Calculated properties

crystal	system	functional	remark	result
tetragonal (P42/nmc) ZrO2:Ca with Ca at a cation-site fraction of 6.25% and compensating V_O at an O-site fraction of 3.12%	clamped to the polar phase's (001) plane at +2% biaxial strain, in its own lowest orientation, one quasi-random Zr30Ca2O62 cell	r2SCAN+rVV10	the tetragonal cell is distorted, and is tetragonal only on average	effective coordination number of Ca 6.8; average bond length lav of Ca 2.393 Å; effective coordination number of Zr 6.5; average bond length lav of Zr 2.162 Å; effective coordination number of O 3.4; average bond length lav of O 2.171 Å
c-In2O3	Ti on the In site complexed with N on the O site, charge 0, on the In site with 6 O at 2.13 to 2.23 Å, atom: In with 5 O at 2.14 to 2.24 Å and 1 N at 2.24 Å, 2.2 Å from the defect	PBEsol ΔSCF on r2SCAN geometries	such values missed their lab check, which had only other elements	In 3d BE shift referenced to the same crystallographic site in the pristine host -0.20 eV; In 3d core-level binding energy shift relative to the average over In sites in the perfect crystal -0.19 eV
O atom adsorbed on Ru(10-15) at an O precoverage of 8.9 nm⁻²	1.69 nm² cell	RPBE//rev-vdW-DF2	the same calculation in rev-vdW-DF2 missed its lab check on clean surfaces; the layer rearranges into a lower form than its reference; the search may have missed a lower arrangement of the layer; the clean surface's cell may differ in width	E_ads − E_ads(clean surface), positive if weaker 1.29 eV
pristine Cu(111) after an uptake of 6.1 H atoms nm⁻²	recoil ejection of Cu from the surface, kick along the outward normal to the Cu atom, which has 9 Cu-Cu and 2 Cu-H bonds to the surface and lies 0.94 Å below the highest atom, 0.66 nm² cell at 0 K	r2SCAN molecular dynamics	not checked against measurements	est. post-escape outward K.E. of CuH (recoil energy 5.279 eV) 0.08 eV; est. post-escape outward K.E. of CuH (recoil energy 5.569 eV) 0.32 eV; est. post-escape outward K.E. of CuH (recoil energy 5.875 eV) 0.52 eV; est. post-escape outward K.E. of CuH (recoil energy 7.367 eV) 1.92 eV